Calculated properties

compound  space group  theory  density of electronic states g(E) within roughly 0.2 eV on either side of the Fermi level [states/eV per atom]
Al5Co2Ru3  P2/m  LDA  0.688